First-principles data

LDA run on (001) SrTiO3/SrHfO3 perovskite SL, 1 and 3 cation planes in turn, stress-free, space group Pc, pseudocubic axes a ≤ b (remark: the same calculation in PBEsol on the r2SCAN+rVV10 structure missed its lab check) finished: electronic contribution to the permittivity along a = 4.68, optical dielectric constant along the b axis = 4.68, optical dielectric constant along the c axis = 4.76
r²SCAN run on germanium (Fd-3m), ordered alloy formed by replacing 1 out of every 16 Ge atoms with B, neutral Ge15B cell of symmetry F-43m, in shear on (111) along [11-2], other stresses relaxed finished: shear component of the Cauchy stress at an imposed shear strain of 1.4% = 0.58 GPa, shear component of the Cauchy stress at an imposed shear strain of 3.5% = 1.46 GPa, shear component of the Cauchy stress at an imposed shear strain of 7% = 2.75 GPa, shear component of the Cauchy stress at an imposed shear strain of 10.5% = 3.95 GPa, shear component of the Cauchy stress at an imposed shear strain of 14% = 5.02 GPa, shear component of the Cauchy stress at an imposed shear strain of 17.5% = 5.91 GPa
TASK run on silicon substituting for gallium near the interface of amorphous Al2O3 on amorphous InGaZnO4, 0.3 Å into the amorphous InGaZnO4 from interface 2, at a site bonded to 5 O (remark: one site in one model; one charge is only metastable; the glass itself may hold the carrier; not converged with the cell's size; the same calculation in HSE06 missed its lab check) finished: (+2/+1) charge transition level above the VBM of amorphous InGaZnO4 = -0.08 eV
ωB97M-V/SMD//B3LYP-D4 run on H3PO4-promoted aqueous-phase hydrolysis of the Si-Ge linkage in the Si(GeH3)2(OH)-GeH3 cluster representing SiGe, 3 further explicit waters, etchant at 1 mol/L, direct path with no adduct (remark: this method missed its lab check; ωB97M-V's barriers for Ge and SiGe are far above those from measured etch rates) finished: Gibbs energy of activation at 25 °C taken as the largest increase from the reactants or any preceding minimum = 96.5 kJ mol⁻¹, common logarithm of the transition-state theory (TST) rate per bond per second in 1 molar etchant at 25 °C = -4.1, log k2 (Eyring, per bond, k2 in M⁻¹ s⁻¹, 25 °C, infinite dilution) = -4.1